TiN (100) (bare starting surface, added fluorine coverage 5.6 nm⁻²), recoil ejection of TiF from the surface, center-of-mass impulse on TiF along the outward normal, with its Ti atom 1.79 Å below the highest atom and 5 Ti-N bonds to the substrate, cell area 0.71 nm², T = 0 K by r2SCAN molecular dynamics (remark: not checked against measurements) => kinetic energy left in the outward centre-of-mass motion of TiF once free of the surface, estimated for a recoil of 8.993 eV 0.74 eV, kinetic energy left in the outward centre-of-mass motion of TiF once free of the surface, estimated for a recoil of 11.78 eV 3.52 eV